Compound; Symmetry; Theory; Theoretical density [g cm⁻³]; Formation energy with respect to competing phases [meV per atom]; E_coh per atom [eV per atom]
Sr2TaN3; C2/c; r²SCAN; 6.20; -154; 5.66